Computed values

Calculations on BaAgO2 [P4/mmm] with HSE06 hybrid DFT yield a DOS within ~0.2 eV of E$_F$ of 0.125 states/eV per atom.